Simulation summary

RuCoNiAl3 (space group P4mm) by MACE-MPA-0 (machine-learned potential) (remark: without LO-TO splitting) → highest Γ-point phonon frequency 341 cm⁻¹
CoCuSi2 (space group Pmc21) by PBEsol (remark: without LO-TO splitting) → highest Γ-point phonon frequency 407 cm⁻¹
InAl2AsBi2 (space group Cm) by PET-OMAD-S (machine-learned potential) (remark: without LO-TO splitting) → highest Γ-point phonon frequency 322 cm⁻¹
CdMg4S5 (space group P3m1) by PET-OMat-S (machine-learned potential) (remark: without LO-TO splitting) → highest Γ-point phonon frequency 386 cm⁻¹
BaSrSn2S6 (space group Imm2) by PBEsol (remark: without LO-TO splitting) → highest Γ-point phonon frequency 337 cm⁻¹
rocksalt VH (space group Fm-3m) by r2SCAN (remark: without LO-TO splitting) → highest Γ-point phonon frequency 1060 cm⁻¹
Zr2Rh (space group I4/mcm), under biaxial strain of -0.75% in the (001) plane by PBEsol (remark: without LO-TO splitting) → highest Γ-point phonon frequency 208 cm⁻¹
TiTa (space group Cmmm), [100] axis strained uniaxially by -2.4% by PBEsol (remark: without LO-TO splitting) → highest Γ-point phonon frequency 166 cm⁻¹
rutile SnO2 (space group P42/mnm), +1.2% biaxial strain in the (110) plane by rigid-ion Morse (force field) (remark: without LO-TO splitting) → highest Γ-point phonon frequency 838 cm⁻¹; vs lab value: unstrained SnO2 (rutile, P42/mnm): highest zone-centre phonon 782 cm⁻¹ (single crystal, B2g, Raman active)
NbW5 (space group Cmmm) by PET-MAD-S 1.6 (machine-learned potential) (remark: without LO-TO splitting) → highest Γ-point phonon frequency 202 cm⁻¹
Zr3Si3N8 (space group R3) by PET-OMat-S (machine-learned potential) (remark: without LO-TO splitting) → highest Γ-point phonon frequency 889 cm⁻¹
CuPO2 (space group P4mm) by SevenNet-l3i5 (machine-learned potential) (remark: without LO-TO splitting) → highest Γ-point phonon frequency 500 cm⁻¹